Computed values

[DFT (r2SCAN)] tetragonal Mg2TiSn in P4/mmm, 119Sn nuclear gamma resonance (NGR) spectrum: δ(Sn) relative to CaSnO3 or SnO2 = 1.70 mm/s, nuclear quadrupole splitting of Sn = -0.61 mm/s, EFG tensor eigenvalue V_zz for Sn = 7.35 ×10²¹ V/m², quadrupole asymmetry parameter for tin = 0.18
[DFT (r2SCAN)] monoclinic Sr2Pd6InSb in C2/m: EFG tensor eigenvalue V_zz for Sr = 0.82 ×10²¹ V/m², quadrupole asymmetry parameter for strontium = 0.31, size of the Sr NMR quadrupolar coupling C_Q = 6.08 MHz, highest zero-field quadrupole resonance frequency of the Sr nuclei = 1.01 MHz, EFG tensor eigenvalue V_zz for In = -24.8 ×10²¹ V/m², quadrupole asymmetry parameter for indium = 0.15
[DFT (r2SCAN)] tetragonal Cu3ZnAl2 in P4/mmm: bulk modulus B_0 = 137 GPa
[DFT (r2SCAN)] cubic CuGa5O8 in F-43m: number of 2p electrons per oxygen atom in filled states = 4.9, barycentre of the filled part of the O 2p band referenced to the Fermi energy = -5.88 eV